Computed values

With PBE, we obtain for orthorhombic CsGeI2Br [Pmmm] (+1% equibiaxial strain in (001)) an atomic volume of 41.7 Å³ per atom.